r2SCAN predicts that the (110) facet of SrCaPCl (P4/mmm) (15.2 Å slab) has a specific surface energy of 0.3 J/m^2.